Calculated properties

GdTaO4(001)/InN(10-10) stack | r2SCAN+rVV10 | work of separation per unit area 1.59 J m⁻² | d_min (film–substrate) 2.16 Å | interface dipole potential 0.515 eV
Ag(111)/Mg3Nb6O11(0001) interface | r2SCAN+rVV10 with HSE06 band edges (remark: this method failed a lab check: a barrier's change between two metals on one substrate) | n-SBH 0.781 eV | p-SBH 0.401 eV
Ag(110)/Cu3NbSe4(110) stack, lattice match 2 | r2SCAN+rVV10 | d_min (film–substrate) 2.59 Å | interface dipole potential 0.202 eV
hcp Tl | r²SCAN | bulk modulus 32 GPa [experiment: bulk modulus 36 GPa]
Fm-3m Ag(100) on I4/mmm Rb2HgO2(001), fit 2 | r2SCAN+rVV10 | d_min (film–substrate) 3.40 Å | interface dipole potential 1.47 eV
P63/mmc BN(0001) on Fm-3m NaF(100) | r2SCAN+rVV10 with HSE06 band edges | valence band step from NaF to BN 1.37 eV | conduction band step from NaF to BN -1.95 eV
Pm-3m KMgH3(110) on P42/mnm SnO2(110), fit 2 | r2SCAN+rVV10 with HSE06 band edges | valence band step from SnO2 to KMgH3 1.64 eV | conduction band step from SnO2 to KMgH3 2.40 eV
P63/mmc ScAl3C3(10-14) on P63mc GaN(10-10), fit 4 | r2SCAN+rVV10 with HSE06 band edges | valence band step from GaN to ScAl3C3 2.00 eV | conduction band step from GaN to ScAl3C3 -0.472 eV
VNb2(103) slab (I4/mmm) | r²SCAN | E_surf 2.2 J m⁻²
KHgF3(100)/SnO2(100) stack | r2SCAN+rVV10 | work of separation per unit area 1.57 J m⁻² | d_min (film–substrate) 1.99 Å | interface dipole potential -1.14 eV
Ag(001) on Sn-terminated orthorhombic perovskite-type SrSnO3(010) | r2SCAN+rVV10 (remark: this method failed a lab check: a work of adhesion's change between two substrates) | interface separation energy 1.28 J m⁻² | work of adhesion (capped at twice the metal surface energy) 1.28 J m⁻² | Young's contact angle 90.7 °
BeSiN2(010)/MgSb2O6(101) stack | r2SCAN+rVV10 | work of separation per unit area 2.30 J m⁻² | d_min (film–substrate) 1.61 Å | interface dipole potential -0.307 eV
ScOBr on ZrNI | HSE06 with r2SCAN's spin-orbit shift | calculated bandgap of ZrNI 1.17 eV | calculated bandgap of ScOBr 4.83 eV
In0.25Ga0.75As/In0.0625Al0.375Ga0.5625As on InP(001) | HSE06 with spin–orbit coupling | conduction band step from In0.25Ga0.75As to In0.0625Al0.375Ga0.5625As 0.469 eV | valence band step from In0.0625Al0.375Ga0.5625As to In0.25Ga0.75As 0.132 eV | calculated bandgap of In0.25Ga0.75As 0.609 eV | calculated bandgap of In0.0625Al0.375Ga0.5625As 1.21 eV
Li2Se(111)/RbSmO2(0001) stack | r2SCAN+rVV10 | work of separation per unit area 0.160 J m⁻² | d_min (film–substrate) 3.08 Å | interface dipole potential 0.460 eV
TiAl(101)/ScNbO4(010) interface | r2SCAN+rVV10 with HSE06 band edges (remark: this method failed a lab check: a barrier's change between two metals on one substrate) | n-SBH 0.937 eV | p-SBH 4.20 eV
CuThAs2(113) slab (P4/nmm) | r²SCAN | E_surf 1.0 J m⁻²
GaAs/In0.25Al0.125Ga0.625As0.875Sb0.125 interface, pseudomorphic on In0.125Al0.875As(001) | HSE06 with spin–orbit coupling | conduction band step from GaAs to In0.25Al0.125Ga0.625As0.875Sb0.125 -0.0846 eV | valence band step from In0.25Al0.125Ga0.625As0.875Sb0.125 to GaAs -0.135 eV | calculated bandgap of GaAs 1.14 eV | calculated bandgap of In0.25Al0.125Ga0.625As0.875Sb0.125 0.919 eV
IrGe(011)/HfSe3(001) stack | r2SCAN+rVV10 | d_min (film–substrate) 2.49 Å | interface dipole potential -0.210 eV
Pnma NiGe(011) on R-3m MgB9N(10-11) | r2SCAN+rVV10 (remark: this method failed a lab check: work of separation) | work of separation per unit area 2.38 J m⁻²
MoxW1−xS2 (x = 0.5)/MoSSe bilayer | r2SCAN+rVV10 with HSE06 band edges | conduction band step from MoSSe to Mo0.5W0.5S2 -0.340 eV
Sc3Ca on top of amorphous HfO2 | r2SCAN with HSE06 band edges (remark: a learned potential made the glass; doubtful) | p-SBH 4.54 eV
Cu(110)/SnWO4(010) interface | r2SCAN+rVV10 with HSE06 band edges (remark: this method failed a lab check: a barrier's change between two metals on one substrate) | n-SBH 0.264 eV | p-SBH 1.51 eV
MnPt(101)/La4Ti3O12(0001) stack | r2SCAN+rVV10 (remark: this method failed a lab check: work of separation) | work of separation per unit area 1.42 J m⁻²
ZrS3(001)/Ge(110), lattice match 2 | r2SCAN+rVV10 with HSE06 band edges | valence band step from Ge to ZrS3 -1.12 eV | conduction band step from Ge to ZrS3 0.179 eV
GaP(100)/Sb2Se3(100) stack | r2SCAN+rVV10 | work of separation per unit area 0.893 J m⁻² | d_min (film–substrate) 2.39 Å | interface dipole potential 0.807 eV
Ba3P4(100)/MoSe2(0001) | r2SCAN+rVV10 with HSE06 band edges | valence band step from MoSe2 to Ba3P4 -0.0309 eV | conduction band step from MoSe2 to Ba3P4 -0.362 eV
Re(10-10)/CaS(100) stack | r2SCAN+rVV10 (remark: this method failed a lab check: work of separation) | work of separation per unit area 1.21 J m⁻²
Ti2AlC(0001)/Sb2S3(100) stack | r2SCAN+rVV10 (remark: this method failed a lab check: work of separation) | work of separation per unit area 3.71 J m⁻²
CaI2/ZrNBr bilayer | r2SCAN+rVV10 | binding energy per unit area 9.91 meV Å⁻² | van der Waals gap 3.71 Å | interface dipole energy 0.000197 eV
HfNBr/HfNI bilayer | r2SCAN+rVV10 with HSE06 band edges | conduction band step from HfNI to HfNBr -0.186 eV
PdTe(10-11)/ZnTe(110) stack, lattice match 2 | r2SCAN+rVV10 (remark: this method failed a lab check: work of separation) | work of separation per unit area 0.592 J m⁻²